RPBE ΔSCF on r2SCAN+rVV10 geometries run on bare Ru(0001) surface, N atom (bonded to H, C and N, and to Ru of the surface) of intact adsorbed benzotriazole, coverage 0.99 × 10¹⁴ cm⁻² (remark: not checked against measurements) finished: core-level N 1s binding-energy shift (relative to N bonded to H, C and N in gaseous benzotriazole, after adding the adsorbate-free surface's work function) = -1.53 eV
HSE06 run on AlN (wurtzite), Ca content 16.7% and Ge content 16.7% of cation sites, zero stress, one Al₃₂Ca₈Ge₈N₄₈ special quasirandom structure (SQS) (remark: not checked against measurements) finished: a-axis lattice parameter = 3.215 Å, c = 5.136 Å
r2SCAN on r2SCAN+rVV10 geometries run on clean α-Al₂O₃(0001) slab, C atom (bonded to 3 H and Ga; C-Ga 1.98 Å) of intact adsorbed GaMe3, coverage 0.73 × 10¹⁴ cm⁻² (remark: at best metastable, as a reacted form is lower) finished: ground-state Bader charge of C = -0.43 e, Bader charge on core-ionised C, counting the hole's positive charge = -1.23 e, increase in the adsorbate's Bader electron population with the core hole (an overestimate of the charge transfer) = 0.14
transition-state theory on r2SCAN+rVV10 run on clean Si(001)-2×1, strained by −3.0% in its plane, reaction S (adatom) + Si (top layer) → S (top layer) + Si (adatom) (an adatom's exchange into the top layer), 2.22 nm² cell (remark: not checked against measurements) finished: log10(k/s⁻¹) at 400 °C = 1.3, log10(k/s⁻¹) at 600 °C = 4.0, log10(k/s⁻¹) at 800 °C = 5.7, log10(k/s⁻¹) at 1000 °C = 6.8
ωB97M-V//ωB97X-D3(BJ) run on the gas-phase dissociation OsOF⁺ → OsF + O⁺ (remark: not checked against measurements; includes a large, rough spin-orbit shift; a ground state's spin is unsure; spin-contaminated) finished: reaction energy for dissociation at 0 K = 10.06 eV
r2SCAN+rVV10//rev-vdW-DF2 run on MoO(OH)Cl₂* → MoO₂Cl₂* + H* on Mo(321) (remark: the same calculation in rev-vdW-DF2 missed its lab check) finished: activation energy from the adsorbed reactant = 0.84 eV
HSE06 + Boltzmann transport with a constant relaxation time run on TaRhP [Pnma], r2SCAN structure, axes b < a < c (remark: the same calculation in r2SCAN missed its lab check on Hall coefficients for a constant mean free path) finished: weak-field ordinary Hall coefficient at 295 K with the magnetic field along the a axis = -0.658 ×10⁻¹⁰ m³/C, ordinary Hall coefficient R_0 at 295 K in a weak field parallel to b (negative for electron-like carriers) = -3.72 ×10⁻¹⁰ m³/C, low-field ordinary Hall coeff. (295 K, B ∥ c, n-type negative) = -0.526 ×10⁻¹⁰ m³/C, ordinary ⟨R_H⟩ (295 K, B → 0, orientation average) = -1.64 ×10⁻¹⁰ m³/C
LAK on r2SCAN geometries run on amorphous InGaZnO4 (cooled at 270 K/ps), O atom (bonded to 2 In, 1 Ga and 1 Zn; 2.82 Å from the defect) at an O vacancy holding two H (charge +2; as one H on metal and a hydroxyl; the missing O was bonded to 2 Ga and 1 Zn; nearest metals Ga at 1.8 Å, Zn at 1.9 Å, Ga at 2.4 Å, In at 2.8 Å and Zn at 3.6 Å) (remark: such values missed their lab check; a learned potential made the glass; includes a lasting rearrangement of the glass) finished: nuclear quadrupole coupling constant C_Q of ¹⁷O = 2.14 MHz
harmonic transition-state theory on RPBE//rev-vdW-DF2 run on elementary step AlH₂Br* → AlH₂* + Br* on the Al-terminated (110) surface of γ-TiAl (remark: a bond is so stretched that an adsorbate may be little more than its pieces) finished: log10(k_f/s⁻¹) at 200 °C = 8.2, log10(k_f/s⁻¹) at 300 °C = 9.0, log10(k_f/s⁻¹) at 400 °C = 9.6
r2SCAN run on interstitial H defect in the near-interface region of a HfO₂/SiO₂/Si₀.₇₅Ge₀.₂₅(001) stack with the Si₀.₇₅Ge₀.₂₅ strained to match Si, 1.0 Å into the Si0.75Ge0.25 from interface 1, the upper (001) face of Si0.75Ge0.25 against SiO2, bonded to 2 Si at charge +1, bonded to 1 Si at charge -1, Fermi level at the VBM of Si0.75Ge0.25, against H2 molecules (remark: one site in one model; probably a metastable form; not checked against measurements) finished: formation energy (q = 0) = 1.55 eV
detailed balance with unit sticking on r2SCAN+rVV10//rev-vdW-DF2 run on SiH₃N(CH₃)₂ adsorbate on the Si termination of TiSi(210) (axis convention b < c < a) (remark: the same calculation in rev-vdW-DF2 missed its lab check on binding energies) finished: log10 of the rate constant for desorption in s⁻¹ at 200 °C = 1.2, log10 of the rate constant for desorption in s⁻¹ at 300 °C = 4.2, log10 of the rate constant for desorption in s⁻¹ at 400 °C = 6.3
HSE06 run on c-silicon, substitutional Zn, spin state with total moment 1 μB for defect charge -1 and 0 μB for defect charge -2 (remark: this level is far from its measurements; such values missed their lab check) finished: photoluminescence linewidth at 0 K for recombination of a conduction-band electron with the defect in charge state -1 = 0.16 eV
PBEsol run on a 5-atom Ru cluster on monolayer MoS2, lowest form found, unreacted with the surface (remark: the same calculation in r2SCAN+rVV10 missed its lab check; rests on an intact structure that is metastable against reacting with the surface) finished: energy to split into supported clusters of 3 and 2 atoms = 2.01 eV
RPBE on r2SCAN+rVV10 geometries run on shorted FeCAP made of (111)-oriented Pca21 Hf₀.₅Zr₀.₅O₂ and Ru(0001) electrodes, 6 cation planes thick, ordered alloy, hcp Ru strained to fit the film, abrupt single-domain model, polarization counted from cubic fluorite, with 1/2 O added and 1/2 H added for each outermost cation at its top interface (remark: not checked against measurements; such voltages were far off in lab checks, mostly with the wrong sign) finished: top-minus-bottom electron barrier asymmetry at D = 0, expressed as a voltage = 0.36 V
r2SCAN + Boltzmann transport with a constant relaxation time run on CaRu₂As₂ [I4/mmm, #139], at the r2SCAN equilibrium geometry (remark: this method missed its lab check on Hall coefficients for a constant mean free path) finished: weak-field ordinary Hall coefficient at 295 K with the magnetic field along the a axis = 3.96 ×10⁻¹⁰ m³/C, low-field ordinary Hall coeff. (295 K, B ∥ c, n-type negative) = -1.93 ×10⁻¹⁰ m³/C, ordinary ⟨R_H⟩ (295 K, B → 0, orientation average) = 2.00 ×10⁻¹⁰ m³/C
transition-state theory on PBEsol run on isolated Ru adatom at the A step of stepped Pt(111) (square microfacet) (remark: the same calculation in r2SCAN+rVV10 missed its lab check on barriers; the adatom is metastable, as it's lower once it enters or rearranges the surface) finished: step-down hop rate per path at 25 °C = 42 s⁻¹, step-down hop rate per path at 100 °C = 6300 s⁻¹, step-down hop rate per path at 250 °C = 1.9e+06 s⁻¹, step-down hop rate per path at 400 °C = 4.5e+07 s⁻¹
rev-vdW-DF2 run on reaction CH3CH(CH3)NC(CH3)(O)NCH(CH3)CH3* → iPr-amd* + O* on Co(0001), iPr-amd: N,N'-diisopropylacetamidinate (remark: this method missed its lab check) finished: activation energy from the adsorbed reactant = 0.17 eV
r2SCAN+rVV10 run on a single W adatom on bare tetragonal W2N(001), of the β-Mo2N type (remark: this method missed its lab check on barriers; the adatom is metastable, as it's lower once it enters or rearranges the surface; it may sink or react before it hops; the slab's magnetism may be an artefact; the surface is metastable, as it has a lower form) finished: adatom migration barrier for hopping in the most favourable direction = 1.377 eV
RPBE run on oxygen-containing Σ = 3 (112)[11̄0] symmetrical tilt boundary in face-centred cubic Rh, solute coverage 1.41 atoms/nm² (remark: the same calculation in r2SCAN missed its lab check) finished: segregation energy at the most stable site, relative to the most stable site in bulk Rh (negative = bound) = -0.90 eV
r2SCAN + harmonic transition-state theory run on Pd [Fm-3m], N migration by the interstitial mechanism, under 1 bar each of NH3 and H2, as if the solution stayed dilute and no compound formed (remark: this method missed its lab check on diffusivities; run without spin, though r2SCAN would give the crystal moments) finished: log10 P (permeability in atoms/m/s, T = 100 °C) = -15.7, log10 P (permeability in atoms/m/s, T = 400 °C) = 2.0, log10 P (permeability in atoms/m/s, T = 800 °C) = 10.4
r2SCAN-D4/SMD//B3LYP-D4 run on Si-N bond breaking by HF(aq) in SiBN modeled as a Si(OH)₃-NHBH₂ cluster, 3 extra explicit H2O, [etchant] = 1 M, associative pathway (remark: this method missed its lab check) finished: relative Gibbs energy of the pre-reactive complex (25 °C, separated reactants as zero) = 11.9 kJ/mol, G_rel of the Si–F bond-forming, H-transfer transition state TS1 (25 °C, zero at separated reactants) = 53.3 kJ/mol, ΔG(INT) vs. separated reactants (adduct, 25 °C) = 29.1 kJ/mol, G(TS2) − G(separated reactants) for Si–N bond breaking with H transfer at 25 °C = 60.4 kJ/mol, Gibbs free energy change from the separated reactants to the product complex at 25 °C = -49.3 kJ/mol
binary-encounter-Bethe (BEB) theory on Hartree-Fock orbitals with an ωB97M-V threshold run on gaseous RuMeF, name: fluoro(methyl)ruthenium (remark: not checked against measurements; Hartree-Fock's electronic state may differ from DFT's) finished: rate coefficient for ionization by electron impact (Maxwell–Boltzmann distribution, k_BT_e = 2 eV) = 1.7e-16 m³/s, rate coefficient for ionization by electron impact (Maxwell–Boltzmann distribution, k_BT_e = 3 eV) = 1.4e-15 m³/s, rate coefficient for ionization by electron impact (Maxwell–Boltzmann distribution, k_BT_e = 5 eV) = 9.6e-15 m³/s, rate coefficient for ionization by electron impact (Maxwell–Boltzmann distribution, k_BT_e = 10 eV) = 5.3e-14 m³/s
a collision-limit estimate on PBE0-D3(BJ) run on the gas-phase reaction Mo(Me-amd)3 → Mo(Me-amd)2 + Me-amd, Me-amd: N,N'-dimethylacetamidinato (remark: not checked against measurements) finished: upper limit of log10 k∞ (k∞ in s⁻¹) at 200 °C = -16.6, upper limit of log10 k∞ (k∞ in s⁻¹) at 300 °C = -10.2, upper limit of log10 k∞ (k∞ in s⁻¹) at 400 °C = -5.7
PBE0-D3(BJ) on r2SCAN+rVV10 geometries run on amorphous sp²-bonded BN, one Cl2 molecule, at one cell's lowest site, centred 3.2 Å from the nearest atom of the undisturbed glass, closest contact Cl to N 2.85 Å (remark: not checked against measurements; the glass is a bond-switching model; for the intact gas, which may also react with the glass) finished: incorporation energy relative to the isolated gas species (negative if bound) = -0.67 eV
r2SCAN on r2SCAN+rVV10 geometries run on porous organosilicate glass (SiCOH) with two methyl groups to three Si (modelled as Si27C18O45H54), one NH3 molecule (remark: not checked against measurements; the glass is a bond-switching model; in some cells what the saddle joins is unconfirmed, or one of the path's saddles is unconfirmed, so the barrier may be too low, or a lower path may be missing, or the top is approximate, as no saddle converged) finished: median permeation activation energy E_P (5 cells, maximum along the most favorable pathway through the glass, measured from the free gas) = -0.12 eV, median E_a for diffusion (highest transition state on the easiest route through the glass vs. the most stable site, n = 5 cells) = 0.17 eV
rev-vdW-DF2 run on α-cristobalite SiO₂(101) surface with 4.9 single silanol groups per nm², band of the O-H stretch of weakly hydrogen-bonded OH bonded to Si (the higher in wavenumber of 2 such; 4 modes per cell) at the reacting site after the step O-H* + MoOCl4 → O-MoOCl3* + HCl, 1.6 nm² surface cell (remark: the product may have lower forms) finished: bond length averaged over the stretching bonds = 0.975 Å
HSE06 run on Cl on Sb's site in free-standing monolayer antimonene (buckled honeycomb) (remark: the same atoms are lower as another defect; such sites, shapes and spins missed their lab check) finished: total magnetic moment (spin only) in charge state +1 = 1 μ_B, Cl–Sb bond length to the nearest neighbor (q = +1) = 2.62 Å, Bader (QTAIM) charge of the Cl atom, q = +1 = -0.59 e, total magnetic moment (spin only) in charge state 0 = 0.0 μ_B, Cl–Sb bond length to the nearest neighbor (q = 0) = 2.40 Å, Bader (QTAIM) charge of the Cl atom, q = 0 = -0.61 e
LAK + Landauer transport run on Sc segregated at the fcc Cu Σ5 (310)[001] symmetric tilt GB, dopant on Cu site, 1.24 dopant atoms/nm² (remark: the same calculation in r2SCAN missed its lab check on pure metals' clean boundaries; may not be converged) finished: excess specific resistance relative to the clean boundary = 0.067 fΩ m², specific resistance = 0.224 fΩ m², ⟨R⟩, average electron reflection probability = 20.4 %, area-normalized Landauer conductance = 0.9093 ×10¹⁵ S/m²
HSE06 run on interstitial H near the interface of Al2O3 on GaN(0001), 5.1 Å into the GaN from interface 2, the N face, (000-1), of GaN against Al2O3, bonded to 1 N at charge +1, bonded to 3 Ga at charge -1 (remark: one site in one model; a metastable level; this method missed its lab check) finished: Franck–Condon (vertical) charge transition level, 0 → -1, above the GaN valence band edge = 3.06 eV, lattice relaxation energy following the vertical 0 → -1 transition = 1.12 eV, Franck–Condon (vertical) charge transition level, -1 → 0, above the GaN valence band edge = 1.04 eV, lattice relaxation energy following the vertical -1 → 0 transition = 0.91 eV, mass-weighted structural difference between the equilibrium geometries in charge states 0 and -1 = 2.2 amu^½ Å
r2SCAN+rVV10 run on Mg in place of Al paired with Hf in place of Al at the 180° domain wall on (11-20) in wurtzite AlN, the armchair inversion boundary, charge 0, defect at (0.333, 0.667, 0) and (-0.333, 0.333, -0.5) of the non-polar parent's cell, one defect per 107 Å² of wall, wall moving held flat (remark: not checked against measurements) finished: overall energy barrier for the domain wall to pass the defect, easier direction = 2.084 eV, overall energy barrier for the domain wall to pass the defect, harder direction = 2.125 eV, E_b of the pristine domain wall (same wall area) = 2.042 eV
r2SCAN run on Al on Hf's site in a stack of amorphous HfO2 between TaN(001) electrodes with 4.8 more O per nm², 2.7 Å from the electrode's outer plane at interface 1, at a site bonded to 1 N + 6 O, 8.0×10¹³ per cm² (remark: one site in one model; includes a wider rearrangement of the stack; only its sign was checked against measurements) finished: shift of the metal/oxide barrier for electrons (positive toward higher effective work function) = 0.11 eV
r2SCAN+rVV10//rev-vdW-DF2 run on reaction SiC* → C* + Si* on Si-terminated MnP-type RhSi(011) (axes b < a < c) (remark: the same calculation in rev-vdW-DF2 missed its lab check; the surface itself rearranges) finished: activation energy from the adsorbed reactant = 0.37 eV